Simulation summary

CuIn2Al3O8 [Cm] by LDA -> N(E) within ~0.4 eV of EF 0.111 states/eV per atom, maximum atom-resolved spin moment 0.058 μ_B
Hf3SnSe8 [C2/m] by PBE -> N(E) within ~0.4 eV of EF 0.237 states/eV per atom
chromium diselenide [Fd-3m] by LDA -> N(E) within ~0.4 eV of EF 0.677 states/eV per atom, spin polarisation in the vicinity of the Fermi level 68.21 %, maximum atom-resolved spin moment 2.278 μ_B
Ti2NbMoS8 [C2/m], +1% (100) biaxial strain, out-of-plane dimension fixed by PBE -> N(E) within ~0.4 eV of EF 0.477 states/eV per atom
NbReS2Te2 [Pmn21], +2.4% biaxial strain in the (001) plane, other dimensions held by LDA -> N(E) within ~0.4 eV of EF 0.466 states/eV per atom, strain energy 15.65 meV atom⁻¹, mean in-plane normal stress in the tension-positive convention 4.749 GPa
triiron carbide [Pnma], biaxially strained by -0.8% in the (001) plane by revPBE -> N(E) within ~0.4 eV of EF 0.807 states/eV per atom, spin polarisation in the vicinity of the Fermi level -15.18 %, maximum atom-resolved spin moment 1.958 μ_B
Hf3NbFe8 [P3m1], uniaxial [0001] strain of +0.8% by LAK -> N(E) within ~0.4 eV of EF 0.518 states/eV per atom, spin polarisation in the vicinity of the Fermi level 17.94 %, maximum atom-resolved spin moment 2.649 μ_B
lithium metatitanate [C2/m], C2/m configuration, 39% heteroatomic pairs by PBE (remark: doubtful) -> N(E) within ~0.4 eV of EF 0.348 states/eV per atom
WReS4 [P21/m] by LAK -> N(E) within ~0.4 eV of EF 0.282 states/eV per atom
Ta2N2PCl [Pc], biaxially strained by +1% in the (010) plane by PBE -> N(E) within ~0.4 eV of EF 0.275 states/eV per atom, strain energy 2.301 meV atom⁻¹, mean in-plane normal stress in the tension-positive convention 2.634 GPa
Co6ZrSiGe5 [P6mm], +3% (0001) biaxial strain, out-of-plane dimension fixed by PBEsol (remark: doubtful: the average over energy may be far from the value at the Fermi level itself, and can even change the other way) -> N(E) within ~0.4 eV of EF 0.764 states/eV per atom
MgHf2Nb [Pmm2] by r²SCAN+rVV10 -> N(E) within ~0.4 eV of EF 0.930 states/eV per atom